Computed values

Q: What does LAK on r2SCAN geometries give for a Zn atom (neighbours O at 1.92, 1.96 and 1.99 Å; H at 2.11 Å; nearest metal In at 2.79 Å; 2.11 Å from the defect) at an O vacancy holding one H (charge 0; as H on metal; the missing O was bonded to 1 In and 3 Zn; nearest metals In at 1.6 Å, Zn at 2.2 Å, Zn at 2.3 Å, Zn at 3.0 Å and In at 3.2 Å) in InGaZnO<sub>4</sub> (amorphous) (remark: not checked against measurements; a learned potential made the glass; it may ionize in a larger cell; the isotropic part lacks core polarization; this form is never the stable one in HSE06)?
A: The isotropic ⁶⁷Zn hyperfine coupling is 135 MHz, the principal ⁶⁷Zn hyperfine value (smallest in size) is 125 MHz, the principal ⁶⁷Zn hyperfine value (middle in size) is 129 MHz and the principal ⁶⁷Zn hyperfine value (largest in size) is 149 MHz.

Q: What does ωB97X-D3(BJ) give for the product complex of the gas-phase abstraction RhCl3 + SiCl3 → RhCl2 + SiCl4 (doublet)?
A: The Rh-Cl distance (bond that the reaction breaks) is 2.52 Å, the Rh-Cl Mayer bond order (bond that the reaction breaks) is 0.33, the Si-Cl distance (bond that the reaction forms) is 2.05 Å and the Si-Cl Mayer bond order (bond that the reaction forms) is 1.09.